Relaxed structures from a DFT study of a Si dangling bond (backed by one Ge, one O and one Si) near the interface of HfO2/SiO2 on Si0.75Ge0.25(001) strained to Si

They can include metastable forms and reference structures, such as a clean host or a free molecule. Learned potentials proposed many of the starting structures, and made any amorphous part.

A reaction's end (Ge22H4Hf33O130Si100, charge -1, net moment 1 μB), relaxed in r2SCAN:
289
Lattice="10.8885 0 0 0 10.8885 0 1.0626 -0.3853 38.1647" pbc="T T T"
O 2.834 2.762 0.063
O 8.303 8.13 0.111
Si 4.04 3.859 0.23
Si 9.467 9.268 0.207
Si 1.588 1.746 0.332
Si 1.99 7.056 0.302
Si 4.06 9.385 0.283
Si 7.196 6.979 0.406
Si 7.492 1.797 0.495
Si 9.132 3.565 0.489
Ge 2.818 0.052 1.544
Si 0.233 8.134 1.503
Si 8.502 0.045 1.64
Si 5.666 2.769 1.611
Si 3.059 5.502 1.643
Ge 5.579 8.178 1.633
Ge 8.294 5.386 1.733
Ge 0.059 2.75 1.766
Si 4.283 1.372 2.943
Ge 1.547 4.206 3.003
Si 9.797 6.786 2.964
Si 1.509 9.518 2.972
Ge 7.009 9.608 2.977
Si 6.905 4.088 3.135
Si 4.325 6.802 3.114
Si 9.756 1.288 3.177
Si 5.602 0.038 4.378
Ge 2.922 2.732 4.363
Si 8.333 2.708 4.429
Si 0.189 5.504 4.437
Si 2.899 8.196 4.371
Ge 8.392 8.152 4.354
Si 5.64 5.467 4.517
Si 0.246 10.837 4.472
Si 1.575 1.363 5.806
Si 6.964 1.363 5.759
Si 4.247 4.103 5.791
Si 9.719 4.092 5.782
Si 7.03 6.823 5.829
Si 1.553 6.85 5.758
Si 4.272 9.544 5.771
Si 9.73 9.513 5.778
Ge 8.346 -0.003 7.14
Si 2.951 0.037 7.169
Ge 5.602 2.716 7.151
Si 11.083 2.728 7.159
Ge 2.893 5.481 7.165
Si 8.395 5.464 7.18
Ge 11.052 8.138 7.176
Si 5.642 8.189 7.165
Si 9.723 1.368 8.53
Si 1.522 4.106 8.546
Ge 1.554 9.56 8.543
Si 4.277 1.369 8.589
Ge 6.985 4.114 8.556
Si 4.308 6.814 8.552
Si 9.709 6.789 8.611
Si 6.998 9.523 8.56
Si 5.681 0.021 9.926
Si 11.019 -0.007 9.913
Si 2.925 2.796 9.896
Ge 8.364 2.706 9.961
Si 11.07 5.426 9.963
Si 5.63 5.477 9.961
Ge 2.945 8.168 9.957
Si 8.325 8.157 9.951
Si 1.534 1.397 11.131
Si 9.644 4.152 11.329
Si 1.539 6.799 11.328
Si 7.02 6.768 11.338
Si 9.67 9.52 11.342
Si 4.363 9.557 11.281
Si 6.99 1.339 11.387
Si 4.285 4.117 11.352
Ge 2.97 0.131 12.496
Ge 11.016 2.659 12.53
Si 5.655 2.744 12.739
Si 2.957 5.538 12.714
Ge 5.669 8.164 12.726
Si 11.101 8.2 12.669
Si 8.316 -0.048 12.786
Ge 8.502 5.627 12.84
Si 1.656 9.631 13.842
Ge 1.529 4.072 13.881
Si 4.303 1.344 14.059
Si 9.742 1.299 14.051
Si 6.993 4.135 14.064
Si 4.226 6.916 14.197
Ge 7.017 9.486 14.331
Si 10.218 7.205 14.608
Si 2.648 2.513 15.201
Si 0.546 0.199 15.284
Si 8.619 2.934 15.263
Si 10.922 5.13 15.342
Si 3.243 8.792 15.344
Si 5.866 5.744 15.408
Si 5.055 10.42 15.377
H 11.134 7.99 15.547
O 1.562 1.407 15.728
O 9.71 4.075 15.744
Si 8.259 7.858 15.694
O 7.116 6.708 15.843
O 8.108 2.185 16.637
O 3.085 3.308 16.558
O 11.184 10.325 16.727
H 5.303 -0.036 16.785
O 2.476 8.701 16.834
O 5.163 5.406 16.855
O 8.744 8.114 17.268
Si 1.254 9.397 17.664
Si 7.863 2.717 18.137
Si 2.605 3.397 18.092
O 6.469 3.54 18.116
O 10.06 5.947 18.147
O 1.08 3.991 18.23
Si 5.322 4.666 18.264
Si 9.762 7.529 18.384
O 11.177 8.312 18.392
O 9.233 3.487 18.606
O 2.693 1.924 18.737
O 3.828 4.245 18.778
Si 10.507 4.51 18.772
O 1.945 10.277 18.849
O 7.512 1.496 19.122
O 5.941 5.599 19.451
Si 2.067 0.777 19.663
O 9.025 7.706 19.855
O 0.572 1.312 20.05
O 6.695 10.073 20.151
Si 7.558 0.552 20.411
O 10.707 4.733 20.36
O 9.146 0.248 20.64
O 2.932 0.591 21.02
Si 6.383 5.19 20.953
Si 10.413 1.041 21.219
O 7.831 4.543 21.245
Si 9.202 7.982 21.432
Hf 6.012 8.79 21.456
O 5.282 4.157 21.59
O 6.379 6.652 21.683
O 7.078 1.223 21.798
O 3.248 5.761 21.825
O 10.344 8.97 21.813
Hf 9.722 4.466 21.972
O 10.038 2.418 22.075
O 4.161 8.229 22.064
O 7.847 8.552 22.244
O 2.843 3.147 22.32
Si 3.886 4.366 22.343
O 9.342 6.576 22.293
O 1.555 7.709 22.312
O 11.096 0.296 22.493
Si 3.015 7.187 22.534
O 5.417 10.26 22.729
Hf 3.138 1.038 22.923
O 11.29 4.809 23.305
Hf 0.708 9.245 23.301
O 2.606 9.961 23.448
Hf 7.571 6.616 23.501
Hf 6.58 0.845 23.679
O 4.896 1.942 23.732
O 1.602 1.819 23.908
O 3.84 4.593 24.006
O 6.462 4.987 23.988
Hf 10.442 1.545 24.113
O 8.854 4.85 24.127
O 8.412 1.968 24.172
O 3.34 7.2 24.211
O 5.876 7.595 24.223
Hf 1.847 3.831 24.333
Hf 4.449 9.186 24.281
O 11.462 7.83 24.826
Hf 10.423 6.033 24.882
O 10.641 10.604 24.892
O 8.72 7.444 24.954
O 6.225 10.14 25.047
O 3.721 0.327 25.234
Hf 7.503 3.594 25.176
Hf 5.034 5.908 25.151
O 10.999 3.068 25.421
O 1.373 5.479 25.624
O 6.574 1.662 25.698
Hf 4.535 2.185 25.872
O 2.717 3.012 26.064
O 5.584 3.999 26.103
Hf 2.153 7.311 26.17
O 3.714 8.764 26.189
O 6.696 6.261 26.491
O 3.752 6.012 26.671
O 8.606 9.761 26.681
O 9.79 5.991 26.765
Hf 6.824 -0.25 26.908
Hf 8.296 7.575 26.944
Hf 10.524 10.415 26.947
O 1.458 0.768 27.012
O 1.28 9.114 27.032
O 7.994 3.746 27.07
Hf 3.024 10.465 27.066
O 9.924 1.444 27.195
Hf 0.939 2.707 27.314
O 4.69 0.891 27.518
O 6.489 8.816 27.715
Hf 6.507 4.904 28.055
O 1.941 6.896 28.232
O 9.97 7.936 28.183
O 7.265 1.125 28.347
O 10.389 3.904 28.359
Hf 8.876 2.486 28.538
O 2.236 3.784 28.48
O 4.899 3.669 28.63
Hf 3.377 5.463 28.656
O 8.023 6.159 28.709
Hf 9.956 5.845 28.907
O 5.22 6.385 29.007
O 2.771 9.71 29.032
O 10.618 10.326 29.031
Hf 0.83 8.502 29.139
Hf 5.594 1.871 29.361
O 0.919 1.858 29.507
Hf 5.758 8.324 29.545
O 7.296 3.456 29.563
O 5.408 10.482 29.824
O 3.723 1.499 30.053
O 11.066 6.924 30.272
O 9.274 1.869 30.432
Hf 2.351 2.961 30.358
O 2.896 5.104 30.541
O 7.374 8.193 30.52
Hf 10.895 0.479 30.743
Hf 3.605 10.356 30.683
O 9.532 4.654 30.891
O 4.399 8.463 31.048
O 0.908 9.35 31.047
O 5.843 2.495 31.396
Hf 7.922 3.232 31.554
O 1.94 0.843 31.757
O 1.046 3.674 31.811
Si 10.567 4.49 32.112
Si 7.702 8.39 32.09
O 3.493 3.368 32.227
O 7.062 4.919 32.22
Hf 11.155 7.856 32.303
O 9.873 0.081 32.433
O 2.383 7.201 32.416
O 9.162 7.827 32.353
O 7.455 9.938 32.462
Hf 2.503 5.171 32.619
Si 4.824 2.589 32.671
O 7.796 1.69 32.779
O 11.224 5.8 32.779
O 6.49 7.578 32.906
O 3.201 9.824 32.858
O 4.253 1.102 33.032
Si 8.399 0.232 33.077
Si 2.738 0.463 33.148
O 4.713 5.931 33.091
Hf 4.043 7.938 33.12
O 9.74 3.573 33.206
Si 6.363 5.924 33.24
O 5.431 3.308 34.003
O 11.181 8.713 34.088
O 1.91 0.768 34.46
O 2.43 5.177 34.577
O 8.248 0.048 34.698
O 7.173 5.823 34.651
Si 9.963 3.419 34.873
O 3.403 7.588 34.971
O 11.493 2.872 35.197
O 8.769 2.489 35.401
O 9.622 4.9 35.407
O 9.244 7.454 35.384
O 3.472 2.53 35.467
Si 5.1 2.784 35.533
Si 10.741 8.125 35.522
Si 1.941 1.95 35.585
Si 8.474 6.046 35.614
Si 2.425 6.427 35.603
Si 7.789 1.221 35.712
O 6.176 1.547 35.655
O 11.804 6.957 35.865
O 5.435 3.778 36.78
O 10.804 9.196 36.767
O 1.845 1.26 37.042
O 2.829 5.852 37.068
O 7.857 5.97 37.11
O 8.113 0.757 37.211
H 5.772 9.572 37.237
H 10.685 3.604 37.328
O 4.009 7.9 37.964

A reaction's end (Ge22H4Hf33O130Si100, charge -1, net moment 1 μB), relaxed in r2SCAN:
289
Lattice="10.8885 0 0 0 10.8885 0 1.0626 -0.3853 38.1647" pbc="T T T"
O 2.84 2.766 0.063
O 8.311 8.132 0.113
Si 4.045 3.863 0.23
Si 9.473 9.272 0.209
Si 1.594 1.749 0.334
Si 1.998 7.059 0.301
Si 4.069 9.386 0.278
Si 7.204 6.982 0.41
Si 7.499 1.8 0.494
Si 9.139 3.566 0.487
Ge 2.828 0.054 1.539
Si 0.245 8.139 1.5
Si 8.511 0.052 1.639
Si 5.675 2.773 1.608
Si 3.068 5.508 1.643
Ge 5.587 8.184 1.632
Ge 8.303 5.388 1.732
Ge 0.066 2.757 1.766
Si 4.294 1.373 2.936
Ge 1.556 4.212 3.001
Si 9.812 6.786 2.955
Si 1.521 9.521 2.969
Ge 7.019 9.614 2.975
Si 6.916 4.089 3.133
Si 4.336 6.806 3.112
Si 9.767 1.292 3.175
Ge 8.407 8.153 4.336
Si 5.611 0.044 4.372
Ge 2.932 2.732 4.353
Si 8.346 2.713 4.425
Si 0.2 5.51 4.433
Si 2.912 8.2 4.368
Si 5.652 5.472 4.508
Si 0.261 10.842 4.463
Si 1.587 1.363 5.8
Si 6.971 1.371 5.753
Si 4.258 4.104 5.778
Si 9.734 4.098 5.779
Si 7.047 6.826 5.813
Si 1.562 6.856 5.754
Si 9.741 9.518 5.763
Si 4.284 9.551 5.768
Ge 8.355 -0.003 7.121
Si 0.21 2.729 7.148
Ge 5.607 2.722 7.143
Ge 2.905 5.48 7.149
Si 5.669 8.193 7.144
Si 2.963 0.046 7.164
Si 8.407 5.473 7.168
Ge 11.064 8.153 7.165
Si 9.741 1.356 8.504
Si 1.542 4.101 8.536
Ge 6.996 4.121 8.541
Si 4.339 6.811 8.513
Ge 1.564 9.572 8.538
Si 4.292 1.371 8.586
Si 9.726 6.797 8.591
Si 7.007 9.534 8.55
Si 5.692 0.025 9.922
Si 11.03 0.009 9.903
Ge 8.364 2.683 9.924
Si 2.946 2.794 9.898
Si 11.099 5.444 9.93
Si 5.625 5.471 9.937
Ge 2.991 8.169 9.906
Si 8.359 8.188 9.931
Si 1.533 1.409 11.131
Si 9.696 4.109 11.256
Si 1.607 6.797 11.273
Si 6.966 6.846 11.275
Si 4.364 9.563 11.27
Si 9.688 9.551 11.348
Si 7.002 1.333 11.389
Si 4.307 4.117 11.36
Ge 2.939 0.104 12.485
Ge 11.059 2.694 12.55
Ge 8.306 5.458 12.642
Si 11.147 8.176 12.586
Si 5.659 2.725 12.743
Si 2.964 5.521 12.71
Ge 5.647 8.191 12.738
Si 8.339 -0.014 12.805
Si 10.095 6.494 13.796
Ge 1.486 4.153 13.93
Si 1.63 9.587 13.858
Si 4.246 1.357 14.046
Si 9.768 1.341 14.058
Si 6.996 4.084 14.139
Si 4.23 6.907 14.191
Ge 6.933 9.591 14.332
H 9.299 7.738 14.815
Si 2.605 2.536 15.193
Si 0.536 0.186 15.274
Si 8.735 2.998 15.329
Si 3.228 8.765 15.348
Si 5.877 5.755 15.406
Si 4.971 10.459 15.385
Si 11.027 5.299 15.534
O 1.568 1.374 15.731
O 9.809 4.119 15.841
O 7.159 6.718 15.781
Si 8.113 8.02 15.76
O 3.067 3.295 16.565
O 8.16 2.21 16.658
O 11.155 10.254 16.687
H 5.247 -0.01 16.791
O 2.442 8.657 16.827
O 5.209 5.431 16.867
O 8.775 8.103 17.256
Si 1.239 9.376 17.662
Si 2.601 3.397 18.102
O 6.479 3.535 18.118
Si 7.872 2.708 18.162
O 9.998 5.922 18.24
O 1.074 3.98 18.265
Si 5.335 4.665 18.27
Si 9.755 7.511 18.416
O 11.17 8.287 18.395
O 9.235 3.454 18.68
O 2.697 1.928 18.76
O 3.835 4.25 18.764
Si 10.505 4.487 18.823
O 1.927 10.287 18.82
O 7.49 1.469 19.114
O 5.949 5.594 19.459
Si 2.058 0.772 19.666
O 8.994 7.745 19.862
O 0.562 1.3 20.053
O 6.685 10.056 20.157
Si 7.546 0.538 20.415
O 10.732 4.715 20.406
O 9.137 0.243 20.64
O 2.917 0.566 21.023
Si 6.382 5.186 20.965
Si 10.403 1.034 21.226
O 7.826 4.531 21.254
Si 9.184 7.989 21.446
Hf 6 8.785 21.474
O 5.275 4.155 21.594
O 6.38 6.65 21.691
O 7.068 1.212 21.799
O 3.237 5.752 21.833
O 10.338 8.963 21.82
Hf 9.712 4.456 21.997
O 10.029 2.408 22.084
O 4.149 8.219 22.061
O 2.841 3.135 22.321
Si 3.878 4.357 22.349
O 9.323 6.573 22.289
O 1.544 7.701 22.32
O 7.837 8.559 22.266
O 11.086 0.288 22.499
Si 3.005 7.179 22.541
O 5.397 10.26 22.737
Hf 3.135 1.028 22.927
O 11.284 4.805 23.321
Hf 0.7 9.237 23.311
Hf 7.566 6.617 23.517
O 2.596 9.953 23.455
Hf 6.575 0.838 23.686
O 4.891 1.936 23.735
O 1.598 1.81 23.912
O 3.833 4.584 24.011
O 6.456 4.984 23.991
Hf 10.437 1.536 24.122
O 8.849 4.849 24.137
O 8.406 1.965 24.175
O 3.334 7.194 24.217
O 5.867 7.594 24.227
Hf 1.841 3.821 24.343
Hf 4.438 9.184 24.294
O 11.458 7.822 24.836
Hf 10.42 6.027 24.898
O 10.635 10.595 24.899
O 8.72 7.443 24.964
O 6.22 10.134 25.051
O 3.717 0.318 25.237
Hf 7.494 3.589 25.182
Hf 5.027 5.903 25.155
O 10.994 3.06 25.427
O 1.369 5.471 25.637
O 6.569 1.657 25.702
Hf 4.528 2.179 25.873
O 2.71 3.006 26.072
O 5.577 3.994 26.106
Hf 2.149 7.305 26.181
O 3.709 8.758 26.199
O 6.693 6.255 26.491
O 3.749 6.007 26.678
O 8.599 9.759 26.689
O 9.785 5.985 26.778
Hf 6.813 -0.255 26.915
O 1.452 0.763 27.017
Hf 8.29 7.574 26.954
O 1.275 9.108 27.039
Hf 10.517 10.409 26.956
O 7.988 3.742 27.074
Hf 3.018 10.461 27.075
O 9.919 1.44 27.199
Hf 0.934 2.702 27.324
O 4.688 0.887 27.521
O 6.488 8.806 27.719
Hf 6.502 4.901 28.059
O 1.94 6.893 28.241
O 9.964 7.934 28.19
O 7.261 1.121 28.351
O 10.383 3.9 28.365
Hf 8.871 2.481 28.543
O 2.231 3.78 28.487
O 4.893 3.669 28.636
Hf 3.375 5.458 28.664
O 8.016 6.157 28.715
Hf 9.949 5.84 28.916
O 5.217 6.381 29.012
O 2.763 9.709 29.04
O 10.612 10.322 29.038
Hf 0.825 8.498 29.146
Hf 5.589 1.87 29.363
O 0.915 1.854 29.511
O 7.292 3.454 29.566
Hf 5.756 8.319 29.55
O 5.406 10.476 29.825
O 3.72 1.495 30.055
O 11.062 6.919 30.278
O 9.27 1.866 30.437
Hf 2.348 2.956 30.364
O 2.894 5.099 30.547
O 7.373 8.189 30.526
Hf 10.891 0.476 30.75
Hf 3.605 10.353 30.688
O 9.528 4.652 30.895
O 4.396 8.459 31.051
O 0.9 9.346 31.053
O 5.839 2.493 31.397
Hf 7.917 3.229 31.558
O 1.937 0.84 31.76
O 1.041 3.67 31.814
Si 10.562 4.487 32.116
Si 7.699 8.386 32.096
O 3.488 3.363 32.233
O 7.06 4.917 32.224
Hf 11.152 7.852 32.309
O 9.869 0.081 32.438
O 2.379 7.196 32.419
O 9.159 7.822 32.36
O 7.452 9.935 32.465
Hf 2.499 5.167 32.625
Si 4.821 2.585 32.674
O 7.789 1.686 32.782
O 11.221 5.795 32.784
O 6.486 7.575 32.911
O 3.198 9.82 32.86
O 4.252 1.096 33.032
Si 8.394 0.229 33.081
O 4.71 5.927 33.096
Hf 4.04 7.934 33.124
Si 2.736 0.459 33.151
O 9.735 3.569 33.209
Si 6.36 5.921 33.245
O 5.431 3.304 34.003
O 11.18 8.712 34.091
O 1.91 0.766 34.464
O 2.427 5.174 34.581
O 8.243 0.045 34.701
O 7.171 5.821 34.655
Si 9.96 3.417 34.876
O 3.399 7.587 34.973
O 11.491 2.869 35.197
O 8.766 2.486 35.404
O 9.621 4.898 35.409
O 9.243 7.454 35.386
O 3.472 2.531 35.466
Si 5.099 2.784 35.535
Si 10.741 8.125 35.525
Si 1.94 1.95 35.587
Si 8.473 6.046 35.618
Si 2.422 6.425 35.607
Si 7.786 1.219 35.717
O 6.174 1.546 35.659
O 11.801 6.954 35.868
O 5.436 3.781 36.778
O 10.807 9.198 36.768
O 1.847 1.261 37.045
O 2.83 5.852 37.07
O 7.86 5.972 37.114
O 8.112 0.753 37.214
H 5.783 9.569 37.231
H 10.693 3.609 37.327
O 4.02 7.9 37.957

A reaction's end (Ge22H4Hf33O130Si100, charge -1, net moment 1 μB), relaxed in r2SCAN:
289
Lattice="10.8885 0 0 0 10.8885 0 1.0626 -0.3853 38.1647" pbc="T T T"
O 2.835 2.774 0.068
O 8.306 8.139 0.116
Si 4.041 3.87 0.233
Si 9.469 9.277 0.211
Si 1.589 1.756 0.338
Si 1.992 7.069 0.304
Si 4.062 9.397 0.287
Si 7.199 6.988 0.413
Si 7.494 1.809 0.498
Si 9.131 3.576 0.495
Si 0.237 8.146 1.508
Ge 2.821 0.064 1.55
Si 8.506 0.059 1.642
Si 5.668 2.78 1.616
Si 3.062 5.517 1.644
Ge 5.581 8.19 1.637
Ge 8.295 5.397 1.742
Ge 0.06 2.764 1.77
Si 4.288 1.383 2.948
Ge 1.547 4.225 3.002
Si 9.802 6.797 2.97
Si 1.514 9.529 2.979
Ge 7.013 9.622 2.979
Si 6.907 4.097 3.143
Si 4.329 6.814 3.117
Si 9.759 1.3 3.18
Si 5.606 0.05 4.381
Ge 2.922 2.747 4.357
Si 8.34 2.719 4.432
Si 0.193 5.518 4.443
Si 2.906 8.206 4.376
Ge 8.395 8.165 4.354
Si 0.252 -0.037 4.471
Si 5.641 5.481 4.517
Si 1.578 1.379 5.803
Si 6.971 1.373 5.764
Si 4.25 4.112 5.787
Si 9.726 4.105 5.789
Si 7.032 6.835 5.829
Si 1.559 6.862 5.765
Si 9.736 9.527 5.778
Si 4.28 9.556 5.777
Ge 8.355 0.007 7.143
Ge 5.599 2.724 7.144
Si 2.959 0.063 7.156
Si 0.201 2.739 7.162
Ge 2.9 5.486 7.164
Si 8.398 5.482 7.173
Si 5.652 8.197 7.169
Ge 11.06 8.159 7.176
Si 9.736 1.373 8.533
Ge 6.978 4.132 8.539
Si 4.315 6.818 8.547
Ge 1.558 9.602 8.53
Si 4.285 1.375 8.59
Si 1.532 4.113 8.551
Si 9.716 6.802 8.599
Si 7.005 9.538 8.565
Si 5.684 0.031 9.928
Si 11.034 0.016 9.925
Ge 8.342 2.703 9.934
Si 2.943 2.798 9.901
Si 11.084 5.454 9.944
Ge 2.959 8.205 9.917
Si 8.357 8.187 9.947
Si 5.619 5.469 9.956
Si 1.565 1.401 11.153
Si 9.685 4.113 11.274
Si 6.987 6.817 11.291
Si 1.55 6.856 11.282
Si 4.378 9.553 11.282
Si 6.995 1.339 11.393
Si 4.296 4.103 11.376
Si 9.695 9.55 11.363
Ge 2.967 0.088 12.513
Ge 11.026 2.64 12.539
Si 2.968 5.595 12.64
Ge 8.354 5.483 12.698
Ge 5.678 8.174 12.739
Si 11.08 8.169 12.689
Si 8.327 -0.026 12.789
Si 5.662 2.721 12.77
Ge 1.175 4.476 13.676
Si 1.65 9.579 13.875
Si 4.387 1.21 14.081
Si 9.745 1.313 14.073
Si 7 4.092 14.149
Si 9.837 6.753 14.108
H 2.495 3.373 14.21
Si 4.231 6.893 14.182
Ge 7.078 9.468 14.335
Si 0.54 0.174 15.27
Si 2.802 2.351 15.28
Si 8.724 2.983 15.337
Si 5.854 5.738 15.426
Si 3.262 8.742 15.351
Si 5.111 10.317 15.409
Si 10.999 5.296 15.568
Si 8.304 7.775 15.585
O 1.518 1.445 15.653
O 9.799 4.104 15.854
O 7.073 6.732 15.872
O 3.06 3.285 16.57
O 8.163 2.189 16.667
O 11.23 10.285 16.714
H 5.338 -0.102 16.809
O 2.485 8.641 16.833
O 5.137 5.382 16.859
O 8.906 8.035 17.112
Si 1.285 9.357 17.674
Si 2.601 3.364 18.12
O 6.489 3.543 18.097
Si 7.871 2.7 18.166
O 10.037 5.891 18.227
O 1.08 3.94 18.278
Si 5.324 4.646 18.27
Si 9.793 7.488 18.355
O 11.214 8.26 18.382
O 2.701 1.875 18.729
O 9.239 3.434 18.688
O 3.836 4.201 18.786
Si 10.513 4.461 18.834
O 1.97 10.242 18.855
O 7.462 1.477 19.124
O 5.932 5.582 19.453
Si 2.078 0.741 19.68
O 9.008 7.745 19.794
O 0.579 1.271 20.055
O 6.674 10.056 20.146
Si 7.543 0.531 20.411
O 10.743 4.696 20.411
O 9.139 0.24 20.608
O 2.939 0.568 21.035
Si 6.378 5.178 20.959
Si 10.401 1.02 21.216
O 7.822 4.521 21.239
Si 9.192 7.978 21.386
Hf 5.997 8.784 21.465
O 5.277 4.144 21.595
O 6.373 6.645 21.677
O 7.085 1.195 21.806
O 3.246 5.745 21.83
O 10.352 8.942 21.776
Hf 9.706 4.445 21.994
O 10.029 2.397 22.069
O 4.145 8.219 22.052
O 9.316 6.564 22.239
O 7.848 8.552 22.218
O 2.843 3.131 22.33
O 1.545 7.685 22.317
Si 3.883 4.352 22.353
O 11.062 0.27 22.497
Si 3.009 7.173 22.535
O 5.4 10.258 22.734
Hf 3.142 1.023 22.946
O 11.282 4.8 23.316
Hf 0.691 9.224 23.293
Hf 7.575 6.622 23.492
O 2.586 9.944 23.451
Hf 6.58 0.836 23.69
O 4.902 1.942 23.735
O 1.588 1.803 23.903
O 3.837 4.583 24.013
O 6.462 4.993 23.983
Hf 10.433 1.528 24.116
O 8.851 4.854 24.119
O 8.406 1.972 24.17
O 3.34 7.192 24.211
O 5.875 7.6 24.208
Hf 1.84 3.816 24.337
Hf 4.437 9.181 24.285
O 11.457 7.817 24.827
Hf 10.423 6.022 24.896
O 8.723 7.441 24.948
O 10.629 10.59 24.895
Hf 5.033 5.91 25.148
O 6.215 10.135 25.053
O 3.711 0.325 25.219
Hf 7.495 3.593 25.175
O 10.992 3.058 25.422
O 1.373 5.469 25.632
O 6.574 1.66 25.704
Hf 4.532 2.185 25.871
O 2.708 3.002 26.067
O 5.58 3.999 26.098
Hf 2.151 7.306 26.174
O 3.709 8.76 26.19
O 6.692 6.262 26.486
O 3.753 6.011 26.672
O 8.595 9.76 26.684
O 9.782 5.985 26.771
Hf 6.806 -0.253 26.917
Hf 8.291 7.577 26.943
O 1.448 0.763 27.011
O 1.274 9.109 27.031
Hf 10.514 10.408 26.951
O 7.989 3.747 27.068
Hf 3.016 10.463 27.063
O 9.917 1.44 27.197
Hf 0.932 2.703 27.319
O 4.69 0.883 27.512
O 6.488 8.806 27.718
Hf 6.503 4.906 28.054
O 1.939 6.894 28.234
O 9.967 7.937 28.179
O 7.26 1.124 28.352
O 10.383 3.904 28.362
Hf 8.87 2.485 28.538
O 2.231 3.782 28.482
O 4.893 3.67 28.627
Hf 3.375 5.459 28.657
O 8.016 6.163 28.709
Hf 9.948 5.844 28.911
O 5.217 6.382 29.009
O 2.763 9.711 29.029
O 10.612 10.323 29.035
Hf 0.827 8.501 29.14
Hf 5.589 1.872 29.36
O 0.915 1.857 29.507
Hf 5.756 8.321 29.548
O 7.291 3.46 29.562
O 5.403 10.478 29.821
O 3.719 1.499 30.05
O 11.06 6.926 30.273
O 9.27 1.871 30.433
Hf 2.347 2.96 30.361
O 2.893 5.104 30.542
O 7.372 8.195 30.525
Hf 10.89 0.479 30.746
Hf 3.599 10.355 30.681
O 9.528 4.657 30.892
O 4.393 8.462 31.047
O 0.907 9.351 31.048
O 5.839 2.498 31.395
Hf 7.918 3.234 31.555
O 1.937 0.847 31.758
O 1.042 3.676 31.811
Si 10.563 4.493 32.114
Si 7.7 8.393 32.095
O 3.489 3.369 32.229
O 7.061 4.921 32.225
Hf 11.153 7.859 32.306
O 9.869 0.084 32.435
O 2.38 7.202 32.417
O 9.16 7.83 32.357
O 7.452 9.94 32.467
Hf 2.5 5.173 32.621
Si 4.822 2.592 32.673
O 7.791 1.692 32.779
O 11.222 5.802 32.78
O 6.487 7.58 32.91
O 3.199 9.827 32.857
O 4.252 1.104 33.033
Si 8.395 0.235 33.081
Si 2.737 0.466 33.148
O 4.711 5.933 33.093
Hf 4.04 7.94 33.121
O 9.737 3.577 33.209
Si 6.361 5.927 33.245
O 5.429 3.312 34.003
O 11.178 8.717 34.09
O 1.911 0.773 34.463
O 2.429 5.182 34.579
O 8.246 0.054 34.702
O 7.17 5.828 34.656
Si 9.961 3.424 34.876
O 3.4 7.594 34.971
O 11.491 2.876 35.2
O 8.767 2.495 35.403
O 9.621 4.905 35.409
O 9.242 7.46 35.387
O 3.471 2.537 35.468
Si 5.099 2.791 35.535
Si 10.739 8.131 35.525
Si 1.94 1.955 35.588
Si 8.473 6.052 35.619
Si 2.423 6.433 35.605
Si 7.787 1.227 35.717
O 6.175 1.553 35.657
O 11.801 6.961 35.865
O 5.435 3.785 36.781
O 10.805 9.202 36.77
O 1.847 1.267 37.046
O 2.829 5.864 37.071
O 7.86 5.977 37.116
O 8.11 0.765 37.216
H 5.775 9.583 37.241
H 10.684 3.62 37.334
O 4.01 7.915 37.964
